{"compound": "nucleophilic cleavage of the Si–Cl bond in SiH(SiH3)2–Cl (a cluster model for Si following a halogen etch) by the F⁻ anion in aqueous media", "system": "3 further explicit waters, etchant at 1 mol/L, an alternative to the lowest path found, associative path", "method": "r²SCAN-D4/SMD//B3LYP-D4", "remark": "this method missed its lab check; rough, as a constrained structure stands in for a saddle", "maximum Gibbs energy rise from the reactants or any minimum to a later transition state at 25 °C [kJ/mol]": 32.6}
{"compound": "gas-phase dissociation SnPhCl3⁺ → SnPhCl2⁺ + Cl", "method": "ωB97M-V//ωB97X-D3(BJ)", "remark": "not checked against measurements", "reaction energy for dissociation at 0 K [eV]": 1.74}
{"compound": "clean NiSi(010) (Pnma setting, b the shortest axis)", "system": "O atom (bonded to H and C, and to Si of the surface; donating an H bond to O) of intact adsorbed acetylacetone (enol), coverage 0.89 per nm²", "method": "r²SCAN+rVV10", "remark": "the thin slab distorts; the surface is metastable, as it has a lower form", "bonded O–H distance [Å]": 1.03, "bonded O–C distance [Å]": 1.52, "adsorbate–surface O–Si bond length [Å]": 1.83, "H···O hydrogen-bond length (as donor) [Å]": 1.48, "height above the topmost non-hydrogen atom of the adsorbate-free surface [Å]": 1.5}
{"compound": "•Si≡Si_3 centre near the interface of Si(001)/SiO2/Hf0.5Zr0.5O2", "system": "0.7 Å into the Si from interface 4, the lower (001) face of Si against SiO2", "method": "HSE", "remark": "one site in one model; this method missed its lab check", "29Si isotropic hyperfine interaction at the main spin-bearing atom, charge state 0 [MHz]": -261.3}
{"compound": "free-standing HfO2 slab (parent phase: tetragonal P42/nmc, orientation: (001), cation layers: 6)", "system": "indexed on a 3.6 × 3.6 × 5.2 Å cell, with 1 × (3 O replaced by 2 N) on each face per 25 Å² cell", "method": "r²SCAN+rVV10", "remark": "not checked against measurements; the film left that phase as it relaxed, and what it became depends on the search", "mean nearest-neighbor cation–anion distance in cation layer 1 from the surface (two-face average) [Å]": 2.070, "mean nearest-neighbor cation–anion distance in cation layer 2 from the surface (two-face average) [Å]": 2.125, "mean nearest-neighbor cation–anion distance in cation layer 3 from the surface (two-face average) [Å]": 2.132}
{"compound": "cubic TiN (titanium nitride)", "space_group": "Fm-3m, no. 225", "system": "in compression along [110], other stresses relaxed", "method": "RPBE", "remark": "past the first instability in r2SCAN", "σ_true (compression positive) at compressive strain ε = 26.5% [GPa]": 125.9, "σ_true (compression positive) at compressive strain ε = 27% [GPa]": 121.0, "σ_true (compression positive) at compressive strain ε = 28% [GPa]": 121.0}
{"compound": "amorphous multicomponent oxide with In, Ga and Zn cations in a mole ratio of 4:2:3", "system": "O vacancy holding one H (charge 0; as H on metal; the missing O was bonded to 1 In, 1 Ga and 2 Zn; nearest metals In at 1.7 Å, In at 2.2 Å, In at 2.3 Å, Zn at 2.9 Å and Ga at 3.4 Å)", "method": "HSE", "remark": "not checked against measurements; a learned potential made the glass", "energy of charge state q minus the mean energy of states q−1 and q+1 (q is never stable when positive) [eV]": 1.16}
{"compound": "wurtzite-type GaN with boron substituted on 25% of the cation sites", "system": "stress-free, one quasi-random Ga36B12N48 cell", "method": "r²SCAN+rVV10", "Bader charge of Ga (average) [e]": 1.66, "Bader charge of B (average) [e]": 2.21, "Bader charge of N (average) [e]": -1.80}
{"compound": "O interstitial in an amorphous In-Zn mixed oxide (In:Zn = 1:5 by moles of metal)", "method": "HSE06 (relaxed in HSE06)", "remark": "a learned potential made the glass; not checked against measurements, and a related check on crystals missed", "standard deviation of the ε(0/-2) transition level across defect sites [eV]": 0.23, "standard deviation of the ε(0/-1) transition level across defect sites [eV]": 0.30, "standard deviation of the ε(-1/-2) transition level across defect sites [eV]": 0.20, "std. dev. among sites of the 0/-2 transition energy level w.r.t. the VBM [eV]": 0.18, "std. dev. among sites of the 0/-1 transition energy level w.r.t. the VBM [eV]": 0.27, "std. dev. among sites of the -1/-2 transition energy level w.r.t. the VBM [eV]": 0.16}
{"compound": "Cl on O's site in a stack of amorphous Al2O3 between Mo(110) electrodes with 6.2 more O per nm²", "system": "1.5 Å from the electrode's outer plane at interface 1, at a site bonded to 1 Al + 3 Mo, 8.9×10¹³ per cm²", "method": "HSE", "remark": "one site in one model; includes a wider rearrangement of the stack; not checked against measurements", "E_form (E_F = electrode Fermi level, μ referenced to molecular Cl2 and O2) [eV]": 2.97}
{"compound": "Si dangling bond with two N and one O back bonds near the Si(001)/Si4O5N2 interface", "system": "4.1 Å into the amorphous Si4O5N2 from interface 1, total charge 0, reaction: Si-Cl + H2O → Si-OH + HCl", "method": "RPBE", "remark": "one path at one site in one model; an end point may not be fully relaxed; not checked against measurements", "E_a,rev [eV]": 0.84}
{"compound": "substitutional carbon (C_O) with additional fluorine near the a-Al2O3/a-InGaZnO4 heterointerface", "system": "6.3 Å into the amorphous InGaZnO4 from interface 2", "method": "r²SCAN", "remark": "one site in one model; includes a wider rearrangement of the stack; an unsure charge correction; not checked against measurements", "binding energy E_b referenced to an isolated F atom, positive for a bound state, with the defect charge unchanged at +4 [eV]": 5.77, "binding energy with respect to atomic F (positive = exothermic binding) at E_F = E_V of amorphous InGaZnO4 [eV]": 5.77, "energy gain on capture of a free F atom (positive if bound), Fermi level at the centre of the a-InGaZnO4 gap [eV]": 5.95, "E_b(F) at E_F = E_C of a-InGaZnO4 (vs. free F atom, E_b > 0 means bound) [eV]": 6.70}
{"compound": "H at an interstitial site in amorphous In-Ga-Zn oxide (In:Ga:Zn = 1:3:6 at. ratio)", "system": "mean over 3 sites with 1 In + 1 Zn around the site", "method": "HSE", "remark": "a learned potential made the glass; not checked against measurements; in r2SCAN it would probably ionise first at some sites", "E_a,min of a single metal-to-metal H hop, q = -1 [eV]": 1.00}
{"compound": "gaseous Li(O2CH)", "system": "name: (formato)lithium", "method": "ωB97M-V//ωB97X-D3(BJ)", "O 2p character of the vertically ionized orbital [%]": 99, "RMS radius of the vertically ionized orbital [Å]": 1.4}
{"compound": "gas-phase ion-pair formation e⁻ + SnH3(vinyl) → SnH3⁻ + C2H3⁺ + e⁻", "method": "PBE0-D3(BJ)//ωB97X-D3(BJ)", "remark": "not checked against measurements", "thermochemical threshold E_th(0 K) [eV]": 9.99}
{"compound": "bare RuAl(110) following iodine adsorption, 1.0 × 10¹⁴ cm⁻² I added", "system": "1.00 nm² cell", "method": "RPBE//r²SCAN+rVV10", "remark": "its electronic state is in doubt; r2SCAN+rVV10 missed its lab check on level shifts; r2SCAN+rVV10's magnetism here may be an artefact", "work function [eV]": 4.55, "work function change relative to the unmodified surface [eV]": -0.03}
{"compound": "H-terminated Si(001)-(2×1) with rebonded SB steps", "system": "reaction GeH4(g) + H* → GeH3* + H2(g) (exchange with a surface group; the molecule's Ge atom gives one of its own H atoms to the leaving group, and takes the surface's) at a surface Si atom that is rebonded to a step, 4.73 nm² cell", "method": "rev-vdW-DF2//r²SCAN+rVV10", "remark": "not checked against measurements", "adsorption energy prior to reaction, negative for binding [eV]": -0.20, "overall reaction energy, from separated reactants to separated products [eV]": -0.34, "energy of reaction from isolated reactants to adsorbed products, before any product desorbs [eV]": -0.34, "desorption energy E_des (gaseous product) [eV]": 0.00}
{"compound": "bare Mo(110)", "system": "reaction MoOCl4 → MoOCl3* + Cl* at a full inhibitor layer of butanal (bound by butanal → C4H7O* + ½ H2; 5.9 per nm²), 1.54 nm² cell", "method": "r²SCAN+rVV10", "remark": "not checked against measurements; the inhibitors move aside, over an unknown barrier", "reaction energy from the separated reactants to the adsorbed products [eV]": -1.19}
{"compound": "Ti + Xe system (two neutral atoms in free space)", "system": "lowest electronic state found, relative to the separate atoms", "method": "scalar-relativistic PBE0", "remark": "not checked against measurements", "V(r = 2 Å) [eV]": 5.017, "V(r = 2.2 Å) [eV]": 2.352, "V(r = 2.4 Å) [eV]": 1.073, "V(r = 2.6 Å) [eV]": 0.486, "V(r = 2.8 Å) [eV]": 0.232, "V(r = 3 Å) [eV]": 0.129}
{"compound": "amorphous multicomponent oxide with In, Ga and Zn cations in a mole ratio of 3:1:2", "system": "O atom (bonded to 2 In and 2 Ga; 2.99 Å from the defect) at interstitial H (charge -1; as H on metal; nearest metals Zn at 1.6 Å, In at 2.1 Å, Zn at 2.6 Å, Zn at 2.7 Å and Zn at 3.1 Å)", "method": "LAK on r²SCAN geometries", "remark": "such values missed their lab check; a learned potential made the glass; usually not the lowest form at this charge", "electric quadrupole coupling constant C_Q of the O-17 nucleus [MHz]": 2.97}
{"compound": "the asymmetric 71° grain boundary (1 0 1)/(-4 3 -5) in D022 Al3Ti", "method": "GGA-PBEsol", "remark": "not checked against measurements", "γ_GB [J m-2]": 1.38}
{"compound": "gas-phase reaction Zr(MeCp)2Me(OMe) + HF → Zr(MeCp)2MeF + MeOH", "method": "transition-state theory on CCSD(T)//PBE0-D3(BJ)", "remark": "not checked against measurements; the reactants first form a complex; the barrier from the reactants' complex may be much higher", "common logarithm of the pseudo-unimolecular rate constant in s⁻¹ at 200 °C with the co-reactant at 100 Pa": 4.8, "common logarithm of the pseudo-unimolecular rate constant in s⁻¹ at 300 °C with the co-reactant at 100 Pa": 4.3, "common logarithm of the pseudo-unimolecular rate constant in s⁻¹ at 400 °C with the co-reactant at 100 Pa": 3.9}
{"compound": "cubic ZnSe (zinc selenide)", "space_group": "F-43m, no. 216", "system": "1/2[1-10](111) slip, in the glide set", "method": "PBEsol on r²SCAN geometries", "remark": "not checked against measurements", "unstable stacking fault energy γ_usf with relaxation only normal to the slip plane [mJ/m²]": 2475}
{"compound": "O vacancy in the vicinity of the a-InGaZn4O7/a-HfO2 interface", "system": "0.1 Å into the amorphous InGaZn4O7 from interface 2, at a site bonded to 2 Hf + 1 Zn, Fermi level at the VBM of amorphous InGaZn4O7, against O2 molecules", "method": "HISS", "remark": "one site in one model; a lower structure may be missing; not checked against measurements", "formation energy of the +2 charge state [eV]": -2.92}
{"compound": "CuCp adsorbed on Al-terminated θ-CuAl2(001)", "method": "RPBE//rev-vdW-DF2", "remark": "the same calculation in rev-vdW-DF2 missed its lab check", "formation energy with Cu(s), CH4(g) and H2(g) as reference states [eV]": 6.23}
{"compound": "amorphous InGaZnO4 (cooled at 270 K/ps)", "system": "In atom (bonded to 5 O and 1 H; to 5 O without the defect; 1.80 Å from the defect) at interstitial H (charge -1; as H on metal; nearest metals Zn at 1.7 Å, In at 1.8 Å, Zn at 2.9 Å, Ga at 3.2 Å and In at 3.4 Å)", "method": "r²SCAN", "remark": "such values missed their lab check, which had only other elements; a learned potential made the glass; usually not the lowest form at this charge; includes a lasting rearrangement of the glass; the sign means little, as η is near 1", "nuclear quadrupole interaction constant C_Q(¹¹⁵In) [MHz]": 287, "EFG asymmetry parameter η": 0.97}
{"compound": "adsorbate-free Rh (111) facet", "system": "surface Rh atom (bonded to H and 9 Rh; level with the adsorbate-free surface's top heavy atom; one of 6 alike) beside reacted GeH4 (split into GeH (on Rh) and 3 × H (on Rh)), coverage 1.01 per nm²", "method": "PBEsol ΔSCF on r²SCAN+rVV10 geometries", "remark": "its lab check passed, but had no case like this; other products may be lower", "Rh 3d5/2 core-level binding energy (CLBE, Fermi-level reference, aligned to one measured peak) [eV]": 306.82, "rhodium 3d5/2 core-electron binding energy shift (ΔCEBE) from the same level in the substrate [eV]": -0.40}
{"compound": "GaN (gallium nitride)", "system": "Si_Ga–V_Ga center, charge -1, spin 1/2, about C1 symmetry, nucleus: Ga with 4 N at 1.92 to 1.96 Å, 1.92 Å from the atom with the most spin, the higher in isotropic coupling's size of 2 such", "method": "HSE", "⁶⁹Ga nuclear quadrupole coupling eQV_zz/h [MHz]": 12.9, "EFG asymmetry parameter η": 0.16, "atomic spin population (Voronoi partitioning) [electrons]": -0.004, "atomic s spin population ρ_s (PAW sphere) [electrons]": -0.006, "p-projected spin magnetization within the atom's PAW sphere [electrons]": -0.011, "d-projected spin magnetization within the atom's PAW sphere [electrons]": 0.009}
{"compound": "bilayer of a-Al2O3 on top of a-Si3N4", "system": "mean line of the regular Si atoms inside the amorphous Si3N4 in a stack", "method": "PBEsol on HSE06 geometries", "remark": "one small model of the interface; the frozen core made Si's shifts 12% too large in test molecules", "standard deviation of the initial-state Si 2p core-level shift across atoms [eV]": 0.44}
{"compound": "gas-phase reaction [InH2(NEt2)]2 → 2 InH2(NEt2)", "method": "a collision-limit estimate on PBE0-D3(BJ)", "remark": "not checked against measurements", "upper limit of log10 k∞ (k∞ in s⁻¹) at 200 °C": -0.4, "upper limit of log10 k∞ (k∞ in s⁻¹) at 300 °C": 3.3, "upper limit of log10 k∞ (k∞ in s⁻¹) at 400 °C": 5.9}
{"compound": "the gas-phase dissociative ionization e⁻ + RuCl3Br → RuCl2Br⁺ + Cl + 2 e⁻", "method": "CCSD(T)//ωB97X-D3(BJ)", "remark": "not checked against measurements; some of this molecule's thresholds have a large triples correction; a ground state's spin is unsure", "thermochemical threshold E_th(0 K) [eV]": 11.76}
{"compound": "0°-aligned H-MoTe2 homobilayer with the top layer's anions over the bottom layer's cations (AbA BcB)", "system": "at +4% biaxial strain, sites lettered from the bottom, anions in capitals", "method": "LDA", "remark": "not checked against measurements", "VBM relative to the vacuum level above [eV]": -4.760, "CBM energy referenced to the top-surface vacuum level [eV]": -4.491}